Simulation summary

When C14H42CdN4O16 (space group C2) is calculated with r²SCAN+rVV10, the rigidity modulus is 8.8 GPa, the tensile modulus is 23.1 GPa, the transverse contraction ratio is 0.30, the density is 1.73 g cm⁻³, the bulk modulus of elasticity is 18.3 GPa and the A_U is 1.3.

When C4H4MnN8O2 (space group P21/c) is calculated with r²SCAN+rVV10, the rigidity modulus is 7.9 GPa, the tensile modulus is 21.4 GPa, the transverse contraction ratio is 0.36, the density is 2.11 g cm⁻³, the bulk modulus of elasticity is 22.6 GPa and the A_U is 4.8.

We ran r2SCAN meta-GGA on ordered ZnSe0.875S0.125 (space group F-43m) and found that its rigidity modulus is 30.7 GPa, its tensile modulus is 79.8 GPa, its transverse contraction ratio is 0.30, its density is 5.15 g cm⁻³, its bulk modulus of elasticity is 66.5 GPa and its A_U is 0.81.

We ran r2SCAN meta-GGA on AlNiSm3S7 (space group P6_3) and found that its rigidity modulus is 35.3 GPa, its tensile modulus is 90.0 GPa, its transverse contraction ratio is 0.27, its density is 4.98 g cm⁻³, its bulk modulus of elasticity is 66.5 GPa and its A_U is 0.19.

When Fe3W (space group Fm-3m) is calculated with r2SCAN meta-GGA, the rigidity modulus is 101 GPa, the tensile modulus is 262 GPa, the transverse contraction ratio is 0.30, the density is 11.6 g cm⁻³, the bulk modulus of elasticity is 217 GPa and the A_U is 0.16.

When Al2PtIrCo2Mn2 (space group P-4m2) is calculated with r2SCAN meta-GGA, the rigidity modulus is 95.4 GPa, the tensile modulus is 246 GPa, the transverse contraction ratio is 0.29, the density is 10.7 g cm⁻³, the bulk modulus of elasticity is 193 GPa and the A_U is 1.0.

We ran r2SCAN meta-GGA on Ir2EuP2 (space group P3_221) and found that its rigidity modulus is 54.6 GPa, its tensile modulus is 146 GPa, its transverse contraction ratio is 0.34, its density is 10.9 g cm⁻³, its bulk modulus of elasticity is 149 GPa and its A_U is 0.61.

When TlGeI3 (space group Pnma) is calculated with r²SCAN+rVV10, the rigidity modulus is 10.5 GPa, the tensile modulus is 27.2 GPa, the transverse contraction ratio is 0.29, the density is 6.09 g cm⁻³, the bulk modulus of elasticity is 21.3 GPa and the A_U is 1.3.

When Ba2Ag5Ga5 (space group Amm2) is calculated with r2SCAN meta-GGA, the rigidity modulus is 25.8 GPa, the tensile modulus is 67.3 GPa, the transverse contraction ratio is 0.30, the density is 7.30 g cm⁻³, the bulk modulus of elasticity is 57.1 GPa and the A_U is 0.14.

We ran r2SCAN meta-GGA on PdIrRhNi (space group P4mm) and found that its rigidity modulus is 123 GPa, its tensile modulus is 316 GPa, its transverse contraction ratio is 0.28, its density is 14.2 g cm⁻³, its bulk modulus of elasticity is 243 GPa and its A_U is 0.36.

We ran r2SCAN meta-GGA on Bi4Ni4Zr2Hf (space group I-42m) and found that its rigidity modulus is 58.6 GPa, its tensile modulus is 148 GPa, its transverse contraction ratio is 0.27, its density is 10.1 g cm⁻³, its bulk modulus of elasticity is 105 GPa and its A_U is 0.04.

We ran r²SCAN+rVV10 on C2H5N4Cl (space group P2_1) and found that its rigidity modulus is 6.6 GPa, its tensile modulus is 17.4 GPa, its transverse contraction ratio is 0.31, its density is 1.55 g cm⁻³, its bulk modulus of elasticity is 14.6 GPa and its A_U is 1.6.

When MnPd5Al (space group P4/mmm) is calculated with r2SCAN meta-GGA, the rigidity modulus is 47.4 GPa, the tensile modulus is 129 GPa, the transverse contraction ratio is 0.36, the density is 9.44 g cm⁻³, the bulk modulus of elasticity is 149 GPa and the A_U is 1.3.

We ran r2SCAN meta-GGA on YLuO3 (space group C2) and found that its rigidity modulus is 70.2 GPa, its tensile modulus is 183 GPa, its transverse contraction ratio is 0.30, its density is 7.19 g cm⁻³, its bulk modulus of elasticity is 156 GPa and its A_U is 0.10.

We ran r2SCAN meta-GGA on WVAs4 (space group Cm) and found that its rigidity modulus is 97.8 GPa, its tensile modulus is 237 GPa, its transverse contraction ratio is 0.21, its density is 8.91 g cm⁻³, its bulk modulus of elasticity is 138 GPa and its A_U is 0.20.

When Cu2TiP2 (space group P-3m1) is calculated with r2SCAN meta-GGA, the rigidity modulus is 68.5 GPa, the tensile modulus is 177 GPa, the transverse contraction ratio is 0.29, the density is 5.52 g cm⁻³, the bulk modulus of elasticity is 139 GPa and the A_U is 0.24.

When CuEuNdS3 (space group Pnma) is calculated with r2SCAN meta-GGA, the rigidity modulus is 40.7 GPa, the tensile modulus is 103 GPa, the transverse contraction ratio is 0.26, the density is 5.93 g cm⁻³, the bulk modulus of elasticity is 72.0 GPa and the A_U is 0.19.

When RhMg2P (space group Amm2) is calculated with r2SCAN meta-GGA, the rigidity modulus is 27.1 GPa, the tensile modulus is 73.4 GPa, the transverse contraction ratio is 0.35, the density is 4.45 g cm⁻³, the bulk modulus of elasticity is 81.7 GPa and the A_U is 2.1.

We ran r2SCAN meta-GGA on Ni2Ti3Zr2 (space group C2/m) and found that its rigidity modulus is 39.9 GPa, its tensile modulus is 109 GPa, its transverse contraction ratio is 0.36, its density is 6.19 g cm⁻³, its bulk modulus of elasticity is 127 GPa and its A_U is 1.8.

When C3H4ON2S (space group P-1) is calculated with r²SCAN+rVV10, the rigidity modulus is 8.3 GPa, the tensile modulus is 21.2 GPa, the transverse contraction ratio is 0.28, the density is 1.77 g cm⁻³, the bulk modulus of elasticity is 12.4 GPa and the A_U is 7.6.

When Au4Sc3Y (space group R-3m) is calculated with r2SCAN meta-GGA, the rigidity modulus is 35.4 GPa, the tensile modulus is 95.1 GPa, the transverse contraction ratio is 0.34, the density is 10.3 g cm⁻³, the bulk modulus of elasticity is 99.2 GPa and the A_U is 0.60.

When Ga5IrTi6 (space group Immm) is calculated with r2SCAN meta-GGA, the rigidity modulus is 69.6 GPa, the tensile modulus is 178 GPa, the transverse contraction ratio is 0.28, the density is 7.49 g cm⁻³, the bulk modulus of elasticity is 135 GPa and the A_U is 0.67.

We ran r2SCAN meta-GGA on Sn4CoMg (space group I4/mcm) and found that its rigidity modulus is 27.1 GPa, its tensile modulus is 71.3 GPa, its transverse contraction ratio is 0.32, its density is 7.11 g cm⁻³, its bulk modulus of elasticity is 64.3 GPa and its A_U is 0.67.

When Pd3Te2Se6 (space group R-3) is calculated with r2SCAN meta-GGA, the rigidity modulus is 17.3 GPa, the tensile modulus is 47.3 GPa, the transverse contraction ratio is 0.37, the density is 6.75 g cm⁻³, the bulk modulus of elasticity is 58.2 GPa and the A_U is 0.29.